Calculated properties

Compound  Space group  Functional  Energy of formation [eV per atom]
Cs6PdBi2  R-3m  r2SCAN+rVV10  -0.40
BaNi₂P₃  #63  DFT (r2SCAN)  -0.83
CaAu2Zn3  P6/mmm  DFT (r2SCAN)  -0.48
Ti₂VPt₅  #72  DFT (r2SCAN)  -0.88
Cs₂RbAs₂Cl₉  #164  r2SCAN+rVV10  -1.59
Rb2GdCl5  Pnma  r2SCAN+rVV10  -2.56
MnNi₄  #71  DFT (r2SCAN)  -0.09
Nd₂ONBr  #156  DFT (r2SCAN)  -2.55
HfZrBi  #107  DFT (r2SCAN)  -0.27
Sr₃Ni₂As₃  #63  DFT (r2SCAN)  -0.90
Pd₅Pt₆In  #71  DFT (r2SCAN)  -0.18
Hf₄InSiC₂  #187  DFT (r2SCAN)  -0.82
C₁₆H₁₂N₈Zn  #15  r2SCAN+rVV10  0.05
CrHf3S8  R-3m  r2SCAN+rVV10  -1.49
C₁₀H₁₂CdO₈  #15  r2SCAN+rVV10  -0.61
LaNdCu₂O₂S₂  #99  DFT (r2SCAN)  -2.23
Y₃NiSe₂  #71  DFT (r2SCAN)  -1.44
Fe₆AlGe  #123  DFT (r2SCAN)  -0.10
BaNb3Te3  P21/m  r2SCAN+rVV10  -0.92
Zr₂ON₂  #9  DFT (r2SCAN)  -2.32
Zr₅AgSb₃  #193  DFT (r2SCAN)  -0.71
Fe₂CoSnC  #65  DFT (r2SCAN)  0.17
Th₂CoNiSi₄  #38  DFT (r2SCAN)  -0.83
Y4ZrIn5  P4/mmm  DFT (r2SCAN)  -0.55